Simulation summary

crystal, case, method, remark, result
O vacancy in amorphous In–Ga–Zn–O with a cation ratio In:Ga:Zn of 4:1:1, model 2 (174 atoms/cell), DD-PBE0 + transition-state theory with r2SCAN prefactors, a learned potential made the glass; not checked against measurements; the highest saddle's energy is only estimated; corrected for the glass's own relaxation, "activation energy Ea for diffusion of the defect with charge +2 between 100 and 400 °C 1.49 eV; common logarithm of the pre-exponential diffusion constant D₀ in cm² s⁻¹, charge state +2, 100 to 400 °C -1.6"
aqueous cleavage of the Si-H bond of Si(SiH3)(PH2)(OH)-H (a cluster model of silicon with phosphorus) by HF, "microsolvated by 3 extra waters, 1 mol/L etchant, associative route", ωB97M-V/C-PCM//B3LYP-D4, this method missed its lab check, Δ‡G at 25 °C (greatest increase from the reactants or any preceding local minimum) 69.6 kJ mol⁻¹; log10(k_Eyring/s⁻¹) per bond at 25 °C with 1 mol/L etchant 0.6
Hf in place of one Ta atom 1.3 Å below the Al-terminated Al3Ta(110) surface, -, RPBE on rescaled rev-vdW-DF2 geometries, the same calculation in rev-vdW-DF2 missed its lab check on pure metals, "reaction energy ΔE for host + Hf(s) → Hf-substituted host + Ta(s) -0.28 eV; E_seg (vs. equivalent site 4.0 Å deep, negative when this site is preferred) -0.14 eV"
dissociative electron capture by gaseous B(SiCl₃)Cl₂ to give B(SiCl₃)Cl + Cl⁻, -, B2GP-PLYP-D3(BJ)//ωB97X-D3(BJ), not checked against measurements, 0 K thermochemical threshold energy 1.51 eV